DFT results

Within PBE+D3(BJ), a sheet of beta-InSe (P63/mmc) (1 layer) is found to have an ionization energy of 5.99 eV. Within DFT (PBEsol), the (11-20) wurtzite HgSe surface (P6_3mc) (film thickness 6.5 Å) is found to have an ionization energy of 5.55 eV. When HgSe (F-43m) is measured, the ionisation energy is 5.8 eV (photoelectric threshold). Within PET-OMat-S (machine-learned potential), ordered Mg0.5Cd0.5S (P4/mmm) is found to have a highest zone-centre vibration of the computed cell of 273.1 cm⁻¹ and an energy of mixing from CdS and MgS in the Fm-3m structure of 27.36 meV/atom. Within PET-MAD-S 1.6 (machine-learned potential), Al3GaP4 (P-43m) is found to have a shear modulus (Hill average) of 47.88 GPa, a Young's modulus (Hill average) of 119.6 GPa, a highest zone-centre vibration of the computed cell of 431.4 cm⁻¹, an energy of mixing from GaP and AlP in the F-43m structure of 0.594 meV/atom, a Poisson's ratio (Hill average) of 0.249 and a Vickers hardness (empirical estimate) of 7.230 GPa. CoNiSi4 (P4/mmm) was studied in DFT (PBEsol), where its density of states within about 0.4 eV of the Fermi level equals 0.190 states/eV per atom. the (010) ordered Al0.5Ga0.5P0.5As0.25Sb0.25 surface (Cm) (film thickness 6.0 Å) was studied in HSE06@PBE (remark: doubtful: the step to a band edge, which was taken from another method's bands, may not hold here), where its computed smallest direct gap equals 0.837 eV. ordered ZnS0.4Se0.4Te0.2 (Imm2) was studied in DFT (PBEsol) (remark: without LO-TO splitting), where its top optical phonon equals 306 cm-1. the (010) Mo2Si8TaW surface (Cmm2) (film thickness 7.9 Å) was studied in DFT (PBE), where its work function equals 4.37 eV. Within DFT (PBEsol), Al3Co (Pm-3m) is found to have an energy of mixing from Al and Co in the Fm-3m structure of -222.8 meV/atom, a Poisson's ratio (Hill average) of 0.285, a longitudinal speed of sound in a polycrystal of 7.188 km/s, a transverse speed of sound in a polycrystal of 3.942 km/s and an elastic Debye temperature of 552.1 K. Within DFT-LDA, a nanosheet of CdCl4Mn (C2/m) (2 ML) is found to have a computed band gap of 1.81 eV. P incorporated on the O sublattice (next to 1 Ta) in O8ScTa2Y (P2) (1-in-16 replacement) was studied in DFT (PBE), where its net spin moment of the cell equals 1 μB and its largest spin moment on one atom equals 0.317 μB. HfTiN2 (C2/m) was studied in DFT (PBEsol), where its energy of formation equals -1.93 eV/atom. A (0001) film of Te (about 8 Å thick) was studied in r2SCAN+D3(BJ), where its work function equals 5.00 eV. The (0001) surface plane of akimotoite (MgO3Si) (film thickness 9.1 Å) was studied in revTPSS (remark: doubtful: it includes the strain energy of another functional's geometry), where its surface energy equals 1.15 J/m2. Within DFT (PBEsol), the (110) chalcopyrite CuGaSe2 surface (film thickness 4.0 Å) is found to have a mean distance to the nearest neighbour of 2.349 Å, a distance between the film's outermost nuclei of 2.812 Å and a shortest distance between two atoms of 2.321 Å. Ti2ZrVO8 (C222) was studied in DFT (PBE), where its energy of formation equals -2.91 eV/atom.